| Compound | Symmetry | Functional | Theoretical VBM–CBM gap [eV] |
|---|---|---|---|
| lanthanum tantalum nitride (LaTa₅N₄) | P2₁/m, monoclinic | r²SCAN | 0.0 |